Calculated properties

With DFT (r2SCAN), we obtain for Sn3PtSr (space group I4mm, No. 107) (on the lattice of SrPtGe3) a density of states within about 0.2 eV of the Fermi level of 0.257 states/eV per atom.

With DFT (r2SCAN), we obtain for CoRu6Mo (space group Cmm2, No. 35) (+1.6% uniaxial strain along [010]) a density of states within about 0.2 eV of the Fermi level of 0.979 states/eV per atom, an energy relative to the unstrained cell of 5.259 meV/atom and a uniaxial stress, positive in tension of 7.883 GPa.

With DFT (PBEsol), we obtain for AlRh6Zr (space group P4/mmm, No. 123) (-1% biaxial strain in the (001) plane) a density of states within about 0.2 eV of the Fermi level of 0.814 states/eV per atom, an energy relative to the unstrained cell of 2.807 meV/atom and a mean in-plane stress, positive in tension of -2.966 GPa.

Calculations on RhPt3 (space group Pm-3m) (+1.2% biaxial strain in the (001) plane) with r²SCAN-L yield a density of states within about 0.2 eV of the Fermi level of 1.894 states/eV per atom, a mean Fermi velocity of 3.199 10⁵ m/s, an energy relative to the unstrained cell of 3.194 meV/atom and a mean in-plane stress, positive in tension of 2.932 GPa.

Calculations on TiLaO3 (space group Imma, No. 74) (on the lattice of LaGaO3) with HSEsol yield a density of states within about 0.2 eV of the Fermi level of 0.317 states/eV per atom.

With AM05, we obtain for Ti4Mn3Fe (space group P4/mmm) a density of states within about 0.2 eV of the Fermi level of 0.945 states/eV per atom.

With DFT (r2SCAN), we obtain for TiMo3 (space group R-3m) (-1.5% biaxial strain in the (11-20) plane) a density of states within about 0.2 eV of the Fermi level of 0.781 states/eV per atom, a mean Fermi velocity of 5.400 10⁵ m/s, an energy relative to the unstrained cell of 8.149 meV/atom and a mean in-plane stress, positive in tension of -5.348 GPa.

Calculations on PtMo3B4 (space group Pmmm, No. 47) with r²SCAN+rVV10 yield a density of states within about 0.2 eV of the Fermi level of 0.448 states/eV per atom.

Calculations on In2AlAs3 (space group I4/mmm) with BLYP yield a density of states within about 0.2 eV of the Fermi level of 0.520 states/eV per atom.

Calculations on TaZrSc2N4 (space group P2/m, No. 10) (+2.25% uniaxial strain along [001], other dimensions held) with DFT (LDA) yield a density of states within about 0.2 eV of the Fermi level of 0.283 states/eV per atom.

Calculations on Hf2TaSe6 (space group R-3) with HSE06+D3(BJ) yield a density of states within about 0.2 eV of the Fermi level of 0.319 states/eV per atom.

With DFT (PBEsol), we obtain for ordered Cd0.75Zn0.25S0.5Se0.5 (space group R-3m, No. 166) (remark: doubtful) a density of states within about 0.2 eV of the Fermi level of 0.226 states/eV per atom.

Calculations on Pt2Cr (space group Cm, No. 8) with hybrid DFT (HSE06) yield a density of states within about 0.2 eV of the Fermi level of 0.447 states/eV per atom, a spin polarisation near the Fermi level of 3.76 % and a largest spin moment on one atom of 3.618 μB.

Calculations on In2Hf2C (space group R-3m, No. 166) (+3% biaxial strain in the (0001) plane) with HSE12s yield a density of states within about 0.2 eV of the Fermi level of 0.299 states/eV per atom.

Calculations on Pt2Ge3Se5 (space group R-3m) with rev-vdW-DF2 (remark: doubtful) yield a density of states within about 0.2 eV of the Fermi level of 0.456 states/eV per atom.

With DFT (r2SCAN), we obtain for NiAgPd2Au2 (space group P3m1) (on the lattice of NiAgPd2In2) a density of states within about 0.2 eV of the Fermi level of 0.474 states/eV per atom, a spin polarisation near the Fermi level of -49.62 % and a largest spin moment on one atom of 0.972 μB.